Computed values

According to r²SCAN with HSE06 band edges, Na on the Hf site in hafnium dioxide (P4₂/nmc, no. 137) (in the growth that favours it most, with chemical potentials relative to the elements of -2.36 eV for Na and -9.07 eV for Hf) (remark: not checked against measurements) has an energy of formation for net charge -1 with the electron chemical potential at the VBM of 5.62 eV, an energy of formation for net charge -2 with the electron chemical potential at the VBM of 7.51 eV, an energy of formation for net charge -3 with the electron chemical potential at the VBM of 8.56 eV and a formation energy with the Fermi level at midgap of -0.99 eV.